Simulation summary

With HSE, we obtain for the Vac(Rb)^{×} defect (12-fold site) in Rb3NiO2 [P41212] (24-atom cell) a calculated HOMO-LUMO gap of 0.567 eV, a total spin magnetic moment of the cell of 5 Bohr magnetons and a largest local magnetic moment (spin contribution) of 1.448 Bohr magnetons.
Calculations on the Pt8Ge (001) surface [I4/mmm] (5.9 Å film) with r²SCAN yield an electron work function of 5.64 eV.
With optB88-vdW, we obtain for the Au(Zn)^{×} defect in SrAuZn2Ga [I4mm] (25-atom cell, from the pure elements) (remark: doubtful: it includes the strain energy of another functional's geometry) a defect formation energy of -0.28 eV.
Calculations on ordered ReS0.5SeTe0.5 [P-1] with rVV10 yield an enthalpy of formation of -0.32 eV per atom.